Computed values

gaseous GaH3(PH3) (name: trihydrido(phosphine)gallium) was studied in ωB97M-V//ωB97X-D3(BJ) (remark: not checked against measurements), where its vertical ionisation energy (VIE) equals 10.26 eV, its adiabatic IP (cation fragments into a weakly bound complex) equals 8.16 eV, its adiabatic EA with rearrangement of the anion equals 0.06 eV and its E(neutral) − E(anion) at the rearranged anion geometry equals 2.27 eV.
Mgᵢ in zinc-blende AlAs was studied in HSE06 (remark: the guest may have taken a host atom's site), where its distance between Mg and its nearest neighbor As in the 0 charge state equals 2.41 Å.
the reaction RhCl(PF3)* → RhCl* + PF3* on Rh(111) precovered with 2.0 CN per nm² (1.01 nm² cell) was studied in harmonic transition-state theory on optB88-vdW//rev-vdW-DF2 (remark: the same calculation in rev-vdW-DF2 missed its lab check on clean surfaces' barriers; the barrier may be too high, as the path starts above the reactants' lowest state), where its log10 k_fwd (s⁻¹) at 200 °C equals 0.1, its log10 k_fwd (s⁻¹) at 300 °C equals 2.3, its log10 k_fwd (s⁻¹) at 400 °C equals 4.0 and its log10 of the reverse rate constant in s⁻¹ at 300 °C, per site at unit coverages equals -1.5.
Within PBEsol (partly with r²SCAN force constants) + T-matrix and Boltzmann transport, Hf_In in zinc-blende InAs in F-43m (defects of charge +1, ignoring scattering from mobile carriers) (remark: the same calculation in r2SCAN missed its lab check on dopants that give free carriers; the defect's scattering is probably a little low; the host's gap nearly or wholly closes in this functional) is found to have a defect concentration n_d that lowers κ_L by 10% at 300 K of 1.2e+19 per cm³ and a defect concentration n_d that lowers κ_L by 50% at 300 K of 1.9e+20 per cm³.
Within PBEsol + a wind-force scattering model, the vacancy-mediated Si self-diffusion jump in platinum silicide Pt₂Si in I4/mmm (3.95 Å hop along (-1, 0, 0) in fractional coordinates) (remark: the same calculation in r2SCAN missed its lab check; its sign is often wrong in transition metals; the jump passes through an intermediate minimum) is found to have an electromigration wind-force coefficient K, Z*_wind × ρ, with j parallel to the jump vector (negative = force in the direction of electron flow) of -78 μΩ·cm.
The etch step (*Ge)3GeH + HCl(g) → (*Ge)2GeHCl + *GeH (HCl breaking the Ge-Ge back bond) on Ge(111), with one H on each top Ge atom (1.25 nm² cell) was studied in HSE06-D3(BJ)//r²SCAN+rVV10 (remark: r2SCAN+rVV10 missed its lab check on barriers), where its activation energy from the adsorbed state equals 1.90 eV, its transition-state energy minus the sum of the isolated reactant energies equals 1.72 eV, its activation energy of the reverse reaction equals 1.35 eV and its overall barrier height (largest energy of any state relative to any preceding state) equals 1.90 eV.
Within r²SCAN on r²SCAN+rVV10 geometries, intact adsorbed MoF6 on clean (110)-oriented RuAl surface (θ = 1.00 nm⁻²) (remark: partly dissociated, with a bond stretched by over 18%; at best metastable, as a reacted form is lower) is found to have a work function Φ of the adsorbate/substrate system of 5.71 eV.
Hf on Bi's site in BiSbTe3 in P2/m (an ordered alloy, in the growth that favours it most, with chemical potentials relative to the elements of -2.5 eV for Hf and -0.34 eV for Bi) was studied in r²SCAN+rVV10 with HSE06 band edges (remark: an unsure finite-size correction; not checked against measurements), where its E_f(q = +1, E_F = E_VBM) equals 0.16 eV and its midgap formation energy equals 0.46 eV.
Within RPBE on rescaled r²SCAN geometries, a free-standing [100] NW (diameter 1.21 nm) of titanium silicide TiSi₂ in Fddd (a < b < c setting, 39 atoms per wire unit cell, composition Ti₁₃Si₂₆) (remark: partly reconstructed from the ideal cut) is found to have a DOS at E_F of 0.554 states/(eV atom).
An O atom (neighbours Zn at 2.00 Å (which has 4 O), In at 2.04 Å (5 O), Ga at 2.04 Å (5 O), In at 2.33 Å (5 O); 2.92 Å from the defect) at an O vacancy (charge 0; the missing O was bonded to 2 In and 2 Zn; nearest metals Zn at 1.7 Å, In at 1.9 Å, In at 2.1 Å, Zn at 2.6 Å and Zn at 3.2 Å) in amorphous InGaZnO₄ quenched at 270 K/ps was studied in HSE06 ΔSCF on r²SCAN geometries (remark: not checked against measurements; a learned potential made the glass), where its O 1s XPS binding energy shift vs. the mean over O atoms in the defect-free film equals -0.39 eV.
a Ga vacancy near the interface of Al2O3 on GaN(0001) (GaN side of interface 1, the Ga-face (0001) of GaN facing Al₂O₃, 3.4 Å in, 4 N neighbours) was studied in HISS (remark: one site in one model; not converged with the cell's size; the same calculation in HSE06 missed its lab check), where its effective correlation energy U for defect charge q = -2 equals -0.22 eV.
The reaction [C4H9S]* + HfCp2Cl2 → Cl* + [C4H9S]Hf(C5H5)2Cl (HfCp2Cl2 = dichlorobis(cyclopentadienyl)hafnium) at a full inhibitor layer of butanethiol (bound by BuSH + OH* → C4H9S* + H2O; 3.3 per nm²) on a-HfO₂ (6.7 OH/nm²) (supercell area 1.19 nm², p_gas = 10 Pa) was studied in transition-state theory on ωB97M-V//r²SCAN+rVV10 (remark: not checked against measurements; one patch of a glass that a learned potential made; the separated products may be too high; with estimated vibrations), where its activation energy from the local Arrhenius slope for gaseous product desorption at 250 °C equals 1.19 eV and its base-10 logarithm of the product desorption rate constant in s⁻¹ at 250 °C equals 9.1.
gaseous LiCp (name: (cyclopentadienyl)lithium) was studied in binary-encounter-Bethe (BEB) theory on Hartree-Fock orbitals with an ωB97M-V threshold (remark: not checked against measurements), where its total electron impact ionisation cross-section at 10 eV equals 0.975 Å², its total electron impact ionisation cross-section at 12 eV equals 1.91 Å², its total electron impact ionisation cross-section at 15 eV equals 3.36 Å², its total electron impact ionisation cross-section at 20 eV equals 6.06 Å², its total electron impact ionisation cross-section at 30 eV equals 9.87 Å² and its total electron impact ionisation cross-section at 50 eV equals 12.8 Å².
A Zn atom (bonded to 4 O and 1 H; to 4 O without the defect; 2.20 Å from the defect) at interstitial H (charge -1; as H on metal; nearest metals In at 1.8 Å, In at 1.9 Å, Zn at 2.2 Å, Zn at 2.9 Å and Zn at 3.2 Å) in amorphous oxide with a metal composition of In:Ga:Zn = 1:1:2 was studied in r2SCAN (remark: such values missed their lab check; a learned potential made the glass; usually not the lowest form at this charge; includes a lasting rearrangement of the glass), where its C_Q (e²qQ/h) of ⁶⁷Zn equals -17.6 MHz and its electric field gradient asymmetry parameter equals 0.73.
the gas-phase dissociative ionization e⁻ + SnH2(py) → SnH(py) + H⁺ + 2 e⁻ (py: pyridine) was studied in r²SCAN-D4//ωB97X-D3(BJ) (remark: not checked against measurements), where its minimum energy thermochemically required for the reaction at 0 K equals 16.16 eV.
Wᵢ in cubic GaSb was studied in HSE06, where its distance between W and its nearest neighbor Ga in the +2 charge state equals 2.63 Å, its distance between W and its nearest neighbor Ga in the +1 charge state equals 2.59 Å and its distance between W and its nearest neighbor Ga in the 0 charge state equals 2.55 Å.
Within r2SCAN, diffusion of the Al self-interstitial along the Σ7 (321)[-111] symmetric tilt grain boundary in CsCl-type NiAl (remark: not checked against measurements; a path might leave an antisite behind; may depend on the cell's width; the defect's lowest form includes an antisite, and might come apart) is found to have a migration barrier along the easiest direction, referenced to bulk of 0.63 eV and a migration barrier in the easiest direction minus the bulk's, plus the segregation energy of -3.41 eV.
Within LAK, Ni2Ge in P63/mmc (r2SCAN structure) (remark: the lattice has imaginary phonons at 295 K in one or more functionals) is found to have a ρ₀λ product along a (constant mean free path approximation) of 7.80 ×10⁻¹⁶ Ω m², a ρ₀λ product along c (constant mean free path approximation) of 10.5 ×10⁻¹⁶ Ω m² and a ratio λ/⟨σ⟩ of mean free path to direction-averaged conductivity (constant λ) of 8.54 ×10⁻¹⁶ Ω m².
Within rev-vdW-DF2, an ordered monolayer of the thiol C2H6S (R-SH → RS* + ½ H2, R = ethyl) on bare (100)-oriented copper surface (5.26 molecules/nm², 2 per cell) (remark: this kind of calculation missed its lab check; without the metal adatoms that real thiolates bind; such changes were mostly too negative) is found to have a work function shift relative to the uncoated surface of -1.95 eV.
atomic H adsorbed on Si(110), with one H on each top Si atom (coverage 0.80 per nm², reacted: H2 (with H from the surface, unbound)) was studied in HSE06-D3//r²SCAN+rVV10 (remark: not checked against measurements; other products may be lower), where its ΔE_ads, reactive, from the gas phase (exothermic < 0) equals -1.15 eV.
a Si dangling bond (backed by three O) near the interface of SiO2 on Si(111) (4.8 Å into the amorphous SiO2 from interface 2, total charge 0, reaction: Si• + H2 → Si-H + H) was studied in r²SCAN+rVV10 (remark: one path at one site in one model; the same calculation in HSE06 missed its lab check), where its forward reaction barrier equals 0.35 eV, its activation energy of the reverse reaction equals 0.16 eV and its reaction energy equals 0.19 eV.
Within a collision-limit estimate on PBE0-D3(BJ), the gas-phase reaction SiCl2(OH2) → SiCl2 + H2O (remark: not checked against measurements) is found to have an upper bound on log10(k∞/s⁻¹) at 200 °C of 11.3, an upper bound on log10(k∞/s⁻¹) at 300 °C of 12.2 and an upper bound on log10(k∞/s⁻¹) at 400 °C of 12.8.
Within ωB97M-V/C-PCM//B3LYP-D4, the reaction in water with H₂O and Hf(NH₂)₃(NHHf(NH₂)₃) as reactants and Hf(NH₂)₄ and Hf(OH)(NH₂)₃ as products (purely implicit solvation in pure water, undissociated molecules at 1 M) (remark: checked against only a few measurements) is found to have a free energy of reaction ΔG_r (T = 25 °C) of -37.5 kJ/mol.
Ge_Ir in Ir in Fm-3m was studied in PBEsol + defect scattering theory, where its residual resistivity per atomic percent in the dilute limit equals 4.04 μΩ cm per at.%.